Simulation summary

compound & symmetry & system & theory & remark & ΔE$_{sub}$ [eV] \\
\hline
In$_{4}$PAs$_{2}$Sb & P$\bar{4}$m2 & Se dopant on a P site, substitution level 1/4 & PBEsol+D3(BJ) & doubtful: it includes the strain energy of another functional's geometry & -0.16 \\
AuPt$_{2}$Sc$_{3}$ & P4/mmm & Cu dopant on a Pt site, substitution level 1/8 & GGA-PBEsol & - & 1.68 \\
VBa$_{2}$N$_{3}$ & Cmcm & P dopant on a N site (6-fold site), substitution level 1/18 & GGA-PBEsol & - & 1.02 \\
SnGe6Si & Cm & In substituting for Ge (site 4 of 12), 1 in 36 & HSE & - & 0.60 \\
SnNi$_{2}$Sb & Pmmn & As dopant on a Sb site, substitution level 1/8 & r²SCAN & - & 0.05 \\
Bi$_{2}$IrMg$_{6}$ & P31m & Ag dopant on an Ir site, substitution level 1/6 & HSE & doubtful & 0.65 \\
CoRuZrSc & F$\bar{4}$3m & Pd dopant on a Co site, substitution level 1/8 & r2SCAN+rVV10 & doubtful: the cells may be in different spin or electronic states, so their differences needn't come from the stated change & -2.28 \\
CdBeSe$_{2}$ & Pmn2$_{1}$ & Mg dopant on a Be site, substitution level 1/8 & r²SCAN & - & -1.09 \\
Tl$_{2}$PdF$_{6}$ & Fm$\bar{3}$m & Sn dopant on a Tl site, substitution level 1/8 & r²SCAN & - & -0.26 \\
Al$_{2}$GaCu$_{9}$ & P4/mmm & Pb dopant on an Al site, substitution level 1/8 & GGA-PBEsol & - & 2.21 \\
hafnium disilicide & C2/c & Gd dopant on a Hf site, substitution level 1/10 & GGA-PBEsol & - & 0.30 \\
Ag$_{2}$AuSr & R3m & Cd dopant on an Ag site (10-fold site), substitution level 1/16 & GGA-PBEsol & - & -0.14 \\
wurtz-stannite GaCd$_{2}$AgS$_{4}$ & - & Ni dopant on a Ga site, substitution level 1/4 & HSE & - & 1.99 \\
Ti$_{3}$B$_{4}$ & C2/m & Au dopant on a Ti site (7-fold site), substitution level 1/15 & HSE & - & 3.22 \\
PbCdRb$_{2}$ & Cmcm & Sb dopant on a Pb site, substitution level 1/8 & LDA & doubtful: it includes the strain energy of another functional's geometry & -0.77 \\
Y5Ag2In & I4/mcm & Hg substituting for In, 1 in 4 & PET-OMAD-S (machine-learned potential) & - & 0.07 \\